Simulation summary

formula & system & method & remark & quadrupole coupling C_Q of ¹⁷O [MHz] \\
\hline
amorphous-phase InGaZnO4 & O atom (bonded to 2 In and 1 Ga; to 3 In and 1 Ga without the defect; 3.64 Å from the defect) at interstitial H (charge -1; as a hydroxyl; nearest metals Ga at 2.4 Å, Zn at 2.7 Å, In at 2.7 Å, Ga at 2.9 Å and Ga at 3.0 Å) & HSE06 on r2SCAN geometries & such values missed their lab check; a learned potential made the glass; metals trap two of the electrons, and in HSE06 such forms are almost never as stable as charge +1; includes a lasting rearrangement of the glass & 5.21 \\